| formula | space group | case | functional | typical Ta–Ta nearest-neighbor distance [Å] | typical dNN(Ta→Cu) [Å] | typical Cu–Cu nearest-neighbor distance [Å] |
|---|---|---|---|---|---|---|
| Cu | Fm-3m, No. 225 | Ta randomly substituted for Cu, defect-to-lattice-site ratio 5.8:100 | DFT (PBEsol) | 3.25 | 2.56 | 2.50 |